Simulation summary

| Crystal | Symmetry | System | Method | Result | measured |
|---|---|---|---|---|---|
| PtCuO4 | I41md | - | PBEsol+DMFT | largest persistent d-electron local moment in the paramagnet 0.029 μB; largest instantaneous d-electron local moment 0.520 μB; mass enhancement m*/m 1.006 | - |
| CoFCl | P2_1/m | spins up-down-up-down | B3PW91 | magnetization M 0.0 Bohr magnetons per atom | - |
| Sc2Cu | I4/mmm | - | AM05 | DOS near EF (about ±0.2 eV) 1.491 states/eV per atom; mean Fermi speed 2.017 10⁵ m/s | - |
| FeIr3 | Pm-3m | +2.25% uniaxial strain along [110] | GGA-PBEsol | ρ 19.39 g/cm³; average nearest-neighbor distance 2.663 Å; minimum first-shell distance around Ir 2.663 Å; maximum distance from Ir to its first-shell neighbors 2.725 Å; mean strain normal to the load axis -0.516 % | unstrained FeIr3 (chengdeite, Pm-3m): density = 19.3 g/cm³ (X-ray density) |